Computed values

At the DFT (PBEsol) level, the band of the Si-O stretch of OH bonded to Si (mixed with the bend of OH bonded to Si; the lower in wavenumber of 2 such; one mode per cell) at the reacting site after the step O-H* + Ru(EtCp)(dmpd) → O-Ru(dmpd)* + EtCpH (dmpd = 2,4-dimethylpentadienyl) on α-cristobalite SiO2(101) with 4.9 single silanols per nm² (1.6 nm² cell) (remark: not checked against measurements; the product may have lower forms) shows an IR intensity per cell from the dynamic dipole normal to the surface of 76 km/mol.